Formula  Symmetry  System  Method  Remark  Result
Cs3TaO2S2  Imm2  at 2 GPa  r2SCAN meta-GGA  -  lattice constant a 6.650 Å; lattice constant b 10.45 Å; lattice constant c 7.062 Å; density 4.574 g/cm³; mean distance to the nearest neighbour 2.412 Å; shortest distance from O to its first shell of neighbours 1.804 Å
intermetallic MgZrPdZn  No. 216  -  r2SCAN meta-GGA  -  resistivity at 300 K 31.4 μΩ cm
Hg2PbGeP4  I-4  -  DFT (PBEsol)  -  formation energy 0.10 eV/atom
VHfCSi  No. 31  -  HSE12s  -  calculated band gap 0.00 eV
Ti2Ag4SeSTe4  No. 8  -  PET-MAD-S 1.6 (machine-learned potential)  -  bulk modulus 46 GPa
ordered In2.5Ga0.5S4  No. 82  uniaxial [110] strain of -2%  r2SCAN meta-GGA  doubtful: the cell's symmetry or starting geometry may have kept it from a lower structure  lowest optical phonon at the zone centre (negative if imaginary) 25.15 cm⁻¹
intermetallic LuZr3Al8  No. 156  -  N12  -  calculated band gap 0.00 eV
intermetallic CoNi2Cu3Sn6  No. 148  -  r2SCAN meta-GGA  -  density of states within about 0.4 eV of the Fermi level 0.479 states/eV per atom; highest zone-centre vibration of the computed cell 246.7 cm⁻¹; energy of mixing from NiCuSn2 and CoCuSn2 in the P-3m1 structure 0.658 meV/atom